SnPdTe4 [C2/m, no. 12]
functional: r2SCAN+SOC
remark: doubtful: it includes the strain energy of another functional's geometry
E_form: -0.23 eV/atom